Simulation summary

At the PBE level, Cd4SeTe3 [P3m1] shows a CBM effective mass of 0.04 m₀.
According to PBE, an ultrathin sheet of ordered Hf0.5Zr0.5PBr (on the lattice of HfZrAs2Br2) has a computed energy band gap of 0.0 eV.
According to PBE, orthorhombic KAgAlF5 [Pmmm, no. 47] has a computed energy band gap of 3.2 eV.
According to optB88-vdW, orthorhombic NaLiCrO4 [Cmcm, no. 63] has an orientationally averaged effective hole mass (harmonic average) of 2.941 m₀.
According to PET-OMat-S (machine-learned potential), tetragonal ZrV4N5 [I4/mmm, no. 139] has a min. optical phonon freq. at Γ (imag. as negative) of -47.70 cm⁻¹.
According to LDA, trigonal Ba2TiVS6 [P-3m1, no. 164] (+1.5% biaxial strain in the (11-20) plane) (remark: doubtful) has a density of states within about 0.2 eV of the Fermi energy of 0.342 states/eV per atom.
At the PET-OMat-S (machine-learned potential) level, NiAs-type AlP [P63/mmc] (+0.5% biaxial strain in the (0001) plane) shows an energy difference ΔE with respect to the unstrained lattice of 0.558 meV atom⁻¹ and a half-trace of the in-plane stress tensor (compression negative) of 1.075 GPa.
At the r2SCAN+D3(BJ) level, an ultrathin sheet of gallium monotelluride shows a computed Eg^dir of 2.385 eV.